r²SCAN with independent particles and HSE06's gap, at long wavelengths run on PbBi2Nb2O9 (lead bismuth niobate) (space group Cmc2_1), gap: HSE06, wavelength: 248, thickness: 500 finished: independent-particle refractive index in the long-wavelength limit = 2.31, static birefringence Δn (IPA) = 0.032